Calculated properties

At the ωB97X-D3(BJ) level, the reactant complex of the gas-phase ligand exchange TiHCl3 + BH3 → TiH2Cl2 + BH2Cl (singlet) shows a H–B Mayer BO (additional inter-reactant bond) of 0.67 and a Hirshfeld partial charge summed over the first reactant's atoms of 0.08 e.